At the DFT (PBEsol) level, Zr at the Σ3 (112)[1-10] symmetric tilt grain boundary in bcc Mo (one solute atom per 0.73 nm²) (remark: the same calculation in r2SCAN missed its lab check) shows a segregation energy from a substitutional site in bulk Mo (negative if bound) (most stable site) of -0.02 eV.